Mo solute at the Cu Σ5(210)[001] STGB (fcc), sitting substitutionally on Cu positions, solute excess counted as 1.17 solute atoms per nm² by LDA + Landauer transport (remark: the same calculation in r2SCAN missed its lab check on pure metals' clean boundaries; what a magnetic solute adds depends strongly on the functional; the functionals differ on the solute's moment; may not be converged; its magnetic state is unsure) → ΔRA relative to the clean boundary 0.334 fΩ m², RA product 0.470 fΩ m², electron reflection coefficient R (mean) 35.3 %, specific Landauer conductance (per unit area) 0.7509 ×10¹⁵ S/m²
P at the (114)[1-10] Σ9 STGB of fcc Ir, sitting substitutionally on Ir positions, solute excess counted as 3.19 solute atoms per nm² by r2SCAN + Landauer transport (remark: this method missed its lab check on pure metals' clean boundaries; a lower structure may exist; may not be converged) → ΔRA relative to the clean boundary 0.182 fΩ m², RA product 0.732 fΩ m², electron reflection coefficient R (mean) 60.0 %, specific Landauer conductance (per unit area) 0.8200 ×10¹⁵ S/m²
O solute at the Σ5 (310)[001] STGB in bcc W, interstitial solute, 6.3×10¹⁴ atoms/cm² by LAK + Landauer transport (remark: the same calculation in r2SCAN missed its lab check on pure metals' clean boundaries; the solute changed the boundary's structure; may not be converged) → ΔRA relative to the clean boundary 1.16 fΩ m², RA product 2.45 fΩ m², electron reflection coefficient R (mean) 65.2 %, specific Landauer conductance (per unit area) 0.2665 ×10¹⁵ S/m²